DFT results

DFT-r2SCAN run on hafnium diboride (HfB2) in P6/mmm, brittle cleavage parallel to the (0001) crystallographic plane, AlB2 prototype, cleavage through the 1.74 Å interlayer gap, complementary B and Hf terminations finished: dangling-bond density of the as-cut surface = 70.4 per nm², longitudinal elastic constant normal to the plane = 469 GPa
DFT-r2SCAN run on rhenium (Re) in P6_3/mmc, brittle cleavage parallel to the (10-11) crystallographic plane, cleaved between atomic layers spaced 1.75 Å apart (remark: in r2SCAN the structure is unstable, or nearly so, even before it's strained) finished: dangling-bond density of the as-cut surface = 50.2 per nm², longitudinal elastic constant normal to the plane = 619 GPa
DFT-r2SCAN run on CoSi in P213, cleavage on the (100) plane, B20 structure, cut between atomic planes 1.28 Å apart, with Co and Si outermost on both sides finished: dangling-bond density of the as-cut surface = 73.0 per nm², longitudinal elastic constant normal to the plane = 421 GPa
DFT-r2SCAN run on CuAu in P4/mmm, cleavage on the (110) plane, L10 structure, cut between atomic planes 1.42 Å apart, with Cu outermost on one side and Au on the other finished: dangling-bond density of the as-cut surface = 58.8 per nm², longitudinal elastic constant normal to the plane = 172 GPa
DFT-r2SCAN run on CuBe in Pm-3m, brittle cleavage parallel to the (100) crystallographic plane, complementary Cu- and Be-terminated surfaces, initial interplanar distance 1.34 Å at the cleavage plane finished: dangling-bond density of the as-cut surface = 84.1 per nm², longitudinal elastic constant normal to the plane = 210 GPa
DFT-r2SCAN run on zirconium (Zr) in P6_3/mmc, brittle cleavage parallel to the (10-11) crystallographic plane, cleaved between atomic layers spaced 2.06 Å apart finished: dangling-bond density of the as-cut surface = 36.7 per nm², longitudinal elastic constant normal to the plane = 146 GPa
DFT-r2SCAN run on magnesium oxide (MgO) in Fm-3m, brittle cleavage parallel to the (111) crystallographic plane, complementary O- and Mg-terminated surfaces, initial interplanar distance 1.21 Å at the cleavage plane finished: dangling-bond density of the as-cut surface = 39.4 per nm², longitudinal elastic constant normal to the plane = 383 GPa